## OH adsorbed on Si(100)-(2×1), with one Cl on each dimer atom, coverage 0.85 per nm², intact
HSE06-D3//r²SCAN+rVV10 results
remark: not checked against measurements; at best metastable, as a reacted form is lower in r2SCAN+rVV10; a bond of the surface opens
binding energy to the surface (negative if bound): -2.65 eV

## trimethylsiloxy-functionalized α-cristobalite SiO₂(101) (2.4 OSiMe3 and 2.4 OH per nm²) with adsorbed Cr(CO)₆, adsorbed as the whole molecule, 0.61 per square nanometre
r²SCAN+rVV10 results
remark: not checked against measurements; one of several forms of this termination
binding energy to the surface (negative if bound): -0.47 eV